{"compound": "monoclinic Ge4SiSe6", "space_group": "Cc, no. 9", "system": "Ga atom occupying a Ge lattice site", "method": "r²SCAN+rVV10, against HSE06's band edges", "depth ΔE of the deepest defect level from the closer of Ec and Ev [eV]": 0.61, "donor depth below Ec [eV]": 1.08, "depth of the impurity acceptor level above the top of the valence band [eV]": 0.61}
{"compound": "Si(CN2)2", "space_group": "Pn-3m", "system": "interstitial F", "method": "r²SCAN, against HSE06's band edges", "depth ΔE of the deepest defect level from the closer of Ec and Ev [eV]": 2.50, "acceptor energy level EA measured from the top of the valence band [eV]": 2.50}
{"compound": "orthorhombic Te2SeO7", "space_group": "Pmn21, no. 31", "system": "Sb atom occupying a Te lattice site", "method": "r²SCAN+rVV10, against HSE06's band edges", "depth ΔE of the deepest defect level from the closer of Ec and Ev [eV]": 1.79, "donor depth below Ec [eV]": 2.76, "acceptor energy level EA measured from the top of the valence band [eV]": 1.79, "classical energy barrier to non-radiative capture at the defect [eV]": 0.79, "acceptor-related photoluminescence band maximum ħω_max [eV]": 1.88}
{"compound": "tetragonal Ag2HgSiSe4", "space_group": "I-42m, no. 121", "system": "interstitial H", "method": "r²SCAN+rVV10, against HSE06's band edges", "depth ΔE of the deepest defect level from the closer of Ec and Ev [eV]": 0.02, "donor depth below Ec [eV]": 0.02, "acceptor energy level EA measured from the top of the valence band [eV]": 0.91, "formation energy of H_i⁺ at the VBM [eV]": 0.64}